Calculated properties

Formula	Symmetry	Case	Method	on-site magnetic moment of the solute [Bohr magnetons]	Change in total magnetic moment due to the defect [Bohr magnetons]
Ni	Fm-3m	Sn on Ni's site next to a vacancy of Ni, in the lowest form on its migration path	GGA-PBEsol	0.0	-3.3